Simulation summary

The etch step (*N)3Si(NH2) + HF(g) → (*N)3SiF + NH3(g) (HF replacing NH2, with a neighbouring group of the surface as the proton's relay) on β-Si3N4(10-10) with 4.5 NH2 and 4.5 NH per nm² (1.32 nm² cell) was studied in r2SCAN+rVV10, where its zero-point correction to the adsorption energy before reaction equals 0.07 eV and its zero-point correction to the reaction energy (from the separated reactants to the separated products) equals 0.02 eV.
The reaction SiCl4(g) + H* → SiCl3* + HCl(g) (exchange with a surface group; the two bonds swap partners) at a surface Ge atom on H-passivated Ge(110) (lateral cell area of 1.36 nm²) was studied in r2SCAN+rVV10, where its zero-point correction to the adsorption energy before reaction equals 0.01 eV and its zero-point correction to the reaction energy (from the separated reactants to the separated products) equals -0.04 eV.
The reaction Zn(CH3)2(g) → ZnCH3* + CH3* (dissociative adsorption; ZnCH3 goes to the P atom and CH3 to the Ga atom) at the two atoms of one dimer (bare Ga and bare P) on clean GaP(001)-2×4 with mixed dimers (2.36 nm² cell) was studied in r2SCAN+rVV10, where its zero-point correction to the adsorption energy before reaction equals 0.02 eV and its zero-point correction to the reaction energy (from the separated reactants to the product) equals 0.05 eV.
The reaction HfCl4 → HfCl3* + Cl* (dissociative adsorption) on bare amorphous HfO2 (1.19 nm² cell) was studied in r2SCAN+rVV10 (remark: includes a rearrangement of the surface; one patch of a glass that a learned potential made), where its zero-point correction to the adsorption energy before reaction equals 0.03 eV.